Computed values

## monoclinic NiK4O4 [C2/m, monoclinic]
HSE06 hybrid DFT results
average distance between K and its 4 nearest neighbours: 2.701 Å